First-principles data

Compound  System  Method  Remark  Result
the reaction Ru(cymene)(chd)* → Ru(cymene)* + chd* on Ru(10-15)  chd: 1,3-cyclohexadiene, cymene: p-cymene  harmonic transition-state theory on RPBE//rev-vdW-DF2  -  log10 of the forward rate constant in s⁻¹ at 200 °C 10.9; log10 of the forward rate constant in s⁻¹ at 300 °C 11.4; log10 of the forward rate constant in s⁻¹ at 400 °C 11.7; log10 of the reverse rate constant in s⁻¹ at 300 °C, per site at unit coverages 2.7; log10 of the reactive uptake coefficient per gas-surface collision at T = 300 °C 0.0
surface reaction NH<sub>2</sub>N_ads → NH<sub>2</sub>_ads + N_ads on single-crystal Mo(111)  -  harmonic transition-state theory on optB88-vdW//rev-vdW-DF2  the same calculation in rev-vdW-DF2 missed its lab check on barriers  log10 of the forward rate constant in s⁻¹ at 200 °C 11.1; log10 of the forward rate constant in s⁻¹ at 300 °C 11.5; log10 of the forward rate constant in s⁻¹ at 400 °C 11.8